Simulation summary

Calculations on AlN in the sodium chloride structure with Ca occupying 4.17% of the cation positions and O occupying 4.17% of the anion positions (fully relaxed, single Al46Ca2N46O2 SQS) with r2SCAN+rVV10 yield a mean qB(Al) of 2.54 e, a mean qB(Ca) of 1.38 e, a mean qB(O) of -1.75 e and a mean qB(N) of -2.52 e.